r2SCAN+rVV10 predicts that a W atom (in C6O6W; bonded to 6 C) of reacted W(CO)6 (inserted into a surface Si-N bond) on a-Si$_{3}$N$_{4}$ with 4.3 NH$_{2}$/nm² and 4.3 NH/nm² (adsorption density 0.86 nm⁻²) (remark: one small patch, and a learned potential made the glass; the surface is metastable, as it has a lower form; other products may be lower) has a W-C bond length (min) of 2.03 Å, a distance from W to its farthest bonded C neighbor of 2.19 Å and a height relative to the topmost heavy atom of the surface before adsorption of 2.3 Å.